Computed values

When Li4Ho3ScTe8 in R-3m is calculated with r2SCAN+rVV10, the shear elastic modulus is 24 GPa and the Young modulus is 59 GPa.
When BiZn6InSn4O6 in Pm is calculated with r2SCAN+rVV10, the density is 6.97 g/cm³, the E_compound − E_competing phases is 138 meV/atom, the energy of cohesion is 3.55 eV/atom and the density of states at the Fermi level is 0.20 per eV per atom.
We ran r2SCAN on BaPbAl4O2(BO3)4 in P-1 and found that its elongation ratio of the Wulff shape is 1.86, its flatness of the crystal's equilibrium form is 1.41, its surface area fraction of the dominant form on the equilibrium crystal shape is 34 %, its weighted surface energy γ̄ (Wulff shape) is 0.50 J m-2, its 5 nm particle formation energy is -2.775 eV/atom and its degree of sphericity of the equilibrium crystal habit is 0.80.
When Ti10Cd2PbB16 in P3m1 is calculated with r2SCAN, the weighted surface energy γ̄ (Wulff shape) is 1.14 J m-2, the surface area fraction of the dominant form on the equilibrium crystal shape is 73 %, the flatness of the crystal's equilibrium form is 5.7 and the elongation ratio of the Wulff shape is 1.
We ran r2SCANh on Ti3Sn12TeO32 in Fmmm and found that its computed E_gap is 1.86 eV.
We ran r2SCAN+U on Ba2CdCrO6 in Fm-3m and found that its density is 6.52 g/cm³.
We ran r2SCAN+rVV10 on Na3Ba4SiO in I4/mcm and found that its shear elastic modulus is 7 GPa and its Young modulus is 18 GPa.
When Cu3Sb in P21/c is calculated with PBEsol, the density is 8.16 g/cm³, the E_compound − E_competing phases is 68 meV/atom and the density of states at the Fermi level is 0.32 per eV per atom.